r²SCAN run on spinel zinc gallium oxide [Fd-3m] finished: bulk modulus B_0 = 197 GPa; vs measured: bulk modulus = 233 GPa (spinel)
r²SCAN run on YMg2Pd5 [I4/mmm] finished: mean atomic volume = 16.4 Å^3/atom
HSE run on Tl₂Te₃O₇ [P-1] finished: computed smallest direct gap = 3.77 eV, computed energy gap including spin-orbit interaction = 3.57 eV
GGA-PBEsol run on Ti3AuN [Pm-3m] (remark: the magnetic order is undecided) finished: largest local moment = 0.10 μB, volume magnetization μ_0M = 0.08 T, abs((N_↑ − N_↓)/(N_↑ + N_↓)) at E_F = 34 %, lowest energy among non-FM spin configurations, referenced to FM = 1 meV per magnetic atom